DFT results

Task: estimate the transition-state theory on RPBE//r2SCAN+rVV10 result for the reaction N-H* + TiF4 → N-TiF3* + HF (first ligand exchange) on TiN(111) with a full monolayer of NH in the next-layer N positions (periodic surface cell, 0.93 nm²) (remark: r2SCAN+rVV10 missed its lab check on barriers; a higher saddle may lie on the way; the saddle covers only a later part of the step).
Answer: base-10 logarithm of the per-site rate (s⁻¹, per free site) of barrier crossing from the gas at 1 Torr and 300 °C -4.6 and base-10 logarithm of the per-site rate (s⁻¹, per free site) of barrier crossing from the gas at 1 Torr and 400 °C -3.7

Q: What does transition-state theory on rev-vdW-DF2//r2SCAN+rVV10 give for the reaction O-H* + SiCl4 → O-SiCl3* + HCl (first ligand exchange) on chlorinated α-Al2O3(0001), with 5.1 terminal Cl and 5.1 bridging OH per nm² (1.37 nm² cell) (remark: r2SCAN+rVV10 missed its lab check on barriers)?
A: The log10 reaction rate (s⁻¹ per free site, from the gas, 1 Torr, 100 °C) is -35.4, the log10 reaction rate (s⁻¹ per free site, from the gas, 1 Torr, 200 °C) is -27.8, the log10 reaction rate (s⁻¹ per free site, from the gas, 1 Torr, 300 °C) is -22.8, the log10 reaction rate (s⁻¹ per free site, from the gas, 1 Torr, 400 °C) is -19.3, the log_10 k(100 °C) for barrier crossing by the adsorbed reactant (k in s⁻¹) is -26.9 and the log_10 k(200 °C) for barrier crossing by the adsorbed reactant (k in s⁻¹) is -18.9.

Q: What does transition-state theory on HSE06-D3(BJ)//r2SCAN+rVV10 give for the etch step (*CH2)2(*O)SiF + H(g) → (*CH2)2SiF• + *OH (H• breaking the Si-O back bond, from the O side; CH2 in place of two of the site's O neighbours) on single-silanol-terminated (101) surface of α-cristobalite SiO2 with a hydroxyl density of 4.9 nm⁻² (supercell cross-section 1.63 nm²) (remark: this method missed its lab check on barriers; a lower path may exist; semilocal DFT tends to lower or remove radicals' barriers)?
A: The log10 reaction rate (s⁻¹ per free site, from gas, 1 Torr, 25 °C) is -25.6, the log10 reaction rate (s⁻¹ per free site, from gas, 1 Torr, 250 °C) is -12.3 and the log10 reaction rate (s⁻¹ per free site, from gas, 1 Torr, 600 °C) is -5.3.

Q: What does transition-state theory on RPBE//r2SCAN+rVV10 give for the reaction NH3 → NH2* + H* (dissociative adsorption) on bare Ge(100), with buckled dimers (p(2×2)) (1.28 nm² cell) (remark: r2SCAN+rVV10 missed its lab check on barriers)?
A: The base-10 logarithm of the per-site rate (s⁻¹, per free site) of barrier crossing from the gas at 1 Torr and 200 °C is -4.4, the base-10 logarithm of the per-site rate (s⁻¹, per free site) of barrier crossing from the gas at 1 Torr and 300 °C is -3.3, the base-10 logarithm of the per-site rate (s⁻¹, per free site) of barrier crossing from the gas at 1 Torr and 400 °C is -2.6, the base-10 logarithm of the rate constant (s⁻¹) at 100 °C, with the adsorbed state as the initial state is -2.8, the base-10 logarithm of the rate constant (s⁻¹) at 200 °C, with the adsorbed state as the initial state is 0.3 and the base-10 logarithm of the rate constant (s⁻¹) at 300 °C, with the adsorbed state as the initial state is 2.4.

Task: estimate the transition-state theory on RPBE//r2SCAN+rVV10 result for the etch step (*Si)2(*SiI)SiI + MeOH(g) → (*Si)2(*SiI)Si(OCH3) + HI(g) (MeOH replacing I) on Si(100)-(2×1):I with one I per dimer atom (supercell cross-section 1.18 nm²) (remark: r2SCAN+rVV10 missed its lab check on barriers; includes the strain of a crowded layer).
Answer: log10 reaction rate (s⁻¹ per free site, from gas, 1 Torr, 25 °C) -41.8, log10 reaction rate (s⁻¹ per free site, from gas, 1 Torr, 250 °C) -23.7 and log10 reaction rate (s⁻¹ per free site, from gas, 1 Torr, 600 °C) -13.9

Task: estimate the transition-state theory on HSE06-D3(BJ)//r2SCAN+rVV10 result for the etch step *SnF2 + HCl(g) → *SnF2-Cl + H (on 1 O) (HCl splitting its H-Cl bond) on rutile SnO2(110) fluorinated to 4.7 terminal F and 4.7 bridging F per nm² (one Sn whose initial neighbour distances are O 2.02, O 2.02, O 2.03, O 2.03, F 2.08, F 2.08 Å, in a 1.29 nm² cell) (remark: not checked against measurements; sensitive to the slab's thickness).
Answer: log10 reaction rate (s⁻¹ per free site, from gas, 1 Torr, 25 °C) -15.8, log10 reaction rate (s⁻¹ per free site, from gas, 1 Torr, 250 °C) -8.1 and log10 reaction rate (s⁻¹ per free site, from gas, 1 Torr, 600 °C) -3.9

Q: What does transition-state theory on RPBE//r2SCAN+rVV10 give for the etch step NF3(g) → 2 F (each on 1 Ti) + NF (on 1 O), with the surface's Ti-O and Ti-O parted (NF3 breaking its N-F bond) on bare anatase TiO2(001) (1.28 nm^2 surface supercell) (remark: not checked against measurements; the surface is metastable, as it has a lower form)?
A: The log10 of the rate per empty site in s⁻¹ for gas-phase reactant at 1 Torr crossing the barrier at 25 °C is -9.3, the log10 of the rate per empty site in s⁻¹ for gas-phase reactant at 1 Torr crossing the barrier at 250 °C is -4.8 and the log10 of the rate per empty site in s⁻¹ for gas-phase reactant at 1 Torr crossing the barrier at 600 °C is -2.2.

Task: estimate the transition-state theory on RPBE//r2SCAN+rVV10 result for the reaction H2(g) + C2H5* → H* + C2H6(g) (exchange with a surface group; the molecule's H atom bonds to the surface group's C atom, and the rest of the molecule stays on the surface) at a surface Al atom on otherwise bare AlN(10-10) (with an H-terminated N neighbour, 1.23 nm² supercell) (remark: not checked against measurements).
Answer: base-10 logarithm of the per-site rate (s⁻¹, per free site) of barrier crossing from the gas at 1 Torr and 1100 °C 0.6, base-10 logarithm of the per-site rate (s⁻¹, per free site) of barrier crossing from the gas at 1 Torr and 1350 °C 1.1 and base-10 logarithm of the per-site rate (s⁻¹, per free site) of barrier crossing from the gas at 1 Torr and 1600 °C 1.5

Q: What does transition-state theory on rev-vdW-DF2//r2SCAN+rVV10 give for the etch step (*C)3Si• + C2F6(g) → (*C)3SiF + CF3(CF2)(g) (the dangling bond taking F from C2F6) on 4H-SiC(0001), with one H on each top Si atom (0.98 nm² cell) (remark: r2SCAN+rVV10 missed its lab check on barriers; on the hexagonally stacked one of this polytype's two terraces; semilocal DFT tends to lower or remove radicals' barriers)?
A: The log10 reaction rate (s⁻¹ per free site, from gas, 1 Torr, 25 °C) is -7.4, the log10 reaction rate (s⁻¹ per free site, from gas, 1 Torr, 250 °C) is -3.3, the log10 reaction rate (s⁻¹ per free site, from gas, 1 Torr, 600 °C) is -0.9, the log10 of the forward rate constant (s⁻¹) at 25 °C, starting from the adsorbed reactant is 1.2 and the log10 of the forward rate constant (s⁻¹) at 250 °C, starting from the adsorbed reactant is 6.1.

Q: What does transition-state theory on HSE06-D3(BJ)//r2SCAN+rVV10 give for the reaction AsH3(g) + Cl* → AsH2* + HCl(g) (exchange with a surface group; the molecule's H atom bonds to the surface group's Cl atom, and the rest of the molecule stays on the surface) at a surface Ga atom on otherwise clean GaAs(111)A with the 2×2 reconstruction (with an H-terminated As neighbour, 1.66 nm² supercell) (remark: not checked against measurements; the products lie above the transition state)?
A: The base-10 logarithm of the per-site rate (s⁻¹, per free site) of barrier crossing from the gas at 1 Torr and 400 °C is -2.2, the base-10 logarithm of the per-site rate (s⁻¹, per free site) of barrier crossing from the gas at 1 Torr and 550 °C is -1.3, the base-10 logarithm of the per-site rate (s⁻¹, per free site) of barrier crossing from the gas at 1 Torr and 700 °C is -0.6, the base-10 logarithm of the rate constant (s⁻¹) at 400 °C, with the adsorbed state as the initial state is 2.8, the base-10 logarithm of the rate constant (s⁻¹) at 550 °C, with the adsorbed state as the initial state is 4.5 and the base-10 logarithm of the rate constant (s⁻¹) at 700 °C, with the adsorbed state as the initial state is 5.7.

Q: What does transition-state theory on rev-vdW-DF2//r2SCAN+rVV10 give for the reaction Ga(CH3)3(g) → Ga(CH3)2* + CH3* (dissociative adsorption; Ga(CH3)2 goes to the Sb atom and CH3 to the Ga atom) at two bonded surface atoms (bare Ga and bare Sb) on GaAs(110) surface without adsorbates (periodic surface cell, 1.35 nm²) (remark: r2SCAN+rVV10 missed its lab check on barriers)?
A: The base-10 logarithm of the per-site rate (s⁻¹, per free site) of barrier crossing from the gas at 1 Torr and 400 °C is 1.8, the base-10 logarithm of the per-site rate (s⁻¹, per free site) of barrier crossing from the gas at 1 Torr and 550 °C is 1.4, the base-10 logarithm of the per-site rate (s⁻¹, per free site) of barrier crossing from the gas at 1 Torr and 700 °C is 1.2, the base-10 logarithm of the rate constant (s⁻¹) at 400 °C, with the adsorbed state as the initial state is 10.6, the base-10 logarithm of the rate constant (s⁻¹) at 550 °C, with the adsorbed state as the initial state is 11.0 and the base-10 logarithm of the rate constant (s⁻¹) at 700 °C, with the adsorbed state as the initial state is 11.2.

Task: estimate the transition-state theory on rev-vdW-DF2//r2SCAN+rVV10 result for the ligand transfer F* + SiHCl(CH3)2 → Cl* + SiHF(CH3)2, which hands Cl to a top Ga atom (originally bonded to 5 F) on a-GaF3 (1.39 nm^2 surface supercell) (remark: r2SCAN+rVV10 missed its lab check on barriers; one site of one small amorphous model).
Answer: log10 of the rate per empty site in s⁻¹ for gas-phase reactant at 1 Torr crossing the barrier at 150 °C 2.7, log10 of the rate per empty site in s⁻¹ for gas-phase reactant at 1 Torr crossing the barrier at 250 °C 2.3, log10 of the rate per empty site in s⁻¹ for gas-phase reactant at 1 Torr crossing the barrier at 350 °C 2.0, base-10 logarithm of the forward rate constant in s⁻¹ at 150 °C, with the adsorbed state as the initial state 9.3, base-10 logarithm of the forward rate constant in s⁻¹ at 250 °C, with the adsorbed state as the initial state 9.9 and base-10 logarithm of the forward rate constant in s⁻¹ at 350 °C, with the adsorbed state as the initial state 10.3

Q: What does transition-state theory on r2SCAN+rVV10 give for the ligand transfer F* + BCl3 → Cl* + BFCl2, which hands Cl to a top Mg atom (originally bonded to 5 F; already with 1 Cl in place of as many F) on (110) surface of MgF2 (1.58 nm^2 surface supercell) (remark: this method missed its lab check on barriers; a lower path may exist; the products lie above the transition state)?
A: The log10 of the rate per empty site in s⁻¹ for gas-phase reactant at 1 Torr crossing the barrier at 250 °C is 0.8, the log10 of the rate per empty site in s⁻¹ for gas-phase reactant at 1 Torr crossing the barrier at 350 °C is 0.9, the base-10 logarithm of the forward rate constant in s⁻¹ at 150 °C, with the adsorbed state as the initial state is 0.5, the base-10 logarithm of the forward rate constant in s⁻¹ at 250 °C, with the adsorbed state as the initial state is 3.0 and the base-10 logarithm of the forward rate constant in s⁻¹ at 350 °C, with the adsorbed state as the initial state is 4.6.

Task: estimate the transition-state theory on HSE06-D3(BJ)//r2SCAN+rVV10 result for the reaction GaCl3(g) + H* → GaCl2* + HCl(g) (exchange with a surface group; the two bonds swap partners) at a surface Sn atom next to Ge on Ge(001) surface with a 2×1 surface unit cell and H termination (periodic surface cell, 2.56 nm²) (remark: not checked against measurements).
Answer: base-10 logarithm of the per-site rate (s⁻¹, per free site) of barrier crossing from the gas at 1 Torr and 300 °C 1.1, base-10 logarithm of the per-site rate (s⁻¹, per free site) of barrier crossing from the gas at 1 Torr and 400 °C 1.3, base-10 logarithm of the per-site rate (s⁻¹, per free site) of barrier crossing from the gas at 1 Torr and 500 °C 1.4, base-10 logarithm of the rate constant (s⁻¹) at 300 °C, with the adsorbed state as the initial state 3.8, base-10 logarithm of the rate constant (s⁻¹) at 400 °C, with the adsorbed state as the initial state 5.2 and base-10 logarithm of the rate constant (s⁻¹) at 500 °C, with the adsorbed state as the initial state 6.3

Q: What does transition-state theory on HSE06-D3(BJ)//r2SCAN+rVV10 with a ωB97M-V cluster correction give for the etch step (*Ge)(*Si)(*SiF)GeF + HF(g) → (*Ge)(*SiF)GeF2 + *SiH (HF breaking the Ge-Si back bond) on Si0.5Ge0.5(100)-(2×1), with one F on each dimer atom (at the Ge that starts bonded to F at 1.75, Si at 2.40, Si at 2.47 and Ge at 2.44 Å, whose 2.40 Å bond breaks, 1.22 nm² cell) (remark: r2SCAN+rVV10 missed its lab check on barriers; one random arrangement of the alloy)?
A: The log10 reaction rate (s⁻¹ per free site, from gas, 1 Torr, 25 °C) is -22.3, the log10 reaction rate (s⁻¹ per free site, from gas, 1 Torr, 250 °C) is -11.5, the log10 reaction rate (s⁻¹ per free site, from gas, 1 Torr, 600 °C) is -5.7, the log10 of the forward rate constant (s⁻¹) at 25 °C, starting from the adsorbed reactant is -20.2, the log10 of the forward rate constant (s⁻¹) at 250 °C, starting from the adsorbed reactant is -6.1 and the log10 of the forward rate constant (s⁻¹) at 600 °C, starting from the adsorbed reactant is 1.4.

Q: What does transition-state theory on ωB97M-V//r2SCAN+rVV10 give for the ligand transfer F* + BCl3 → Cl* + BFCl2, which hands Cl to a top Li atom (originally bonded to 5 F) on (100) surface of LiF (1.18 nm^2 surface supercell) (remark: r2SCAN+rVV10 missed its lab check on barriers; a lower path may exist; the saddle may be that of another motion)?
A: The log10 of the rate per empty site in s⁻¹ for gas-phase reactant at 1 Torr crossing the barrier at 150 °C is 3.6, the log10 of the rate per empty site in s⁻¹ for gas-phase reactant at 1 Torr crossing the barrier at 250 °C is 3.1, the log10 of the rate per empty site in s⁻¹ for gas-phase reactant at 1 Torr crossing the barrier at 350 °C is 2.9, the base-10 logarithm of the forward rate constant in s⁻¹ at 150 °C, with the adsorbed state as the initial state is 6.0, the base-10 logarithm of the forward rate constant in s⁻¹ at 250 °C, with the adsorbed state as the initial state is 7.3 and the base-10 logarithm of the forward rate constant in s⁻¹ at 350 °C, with the adsorbed state as the initial state is 8.1.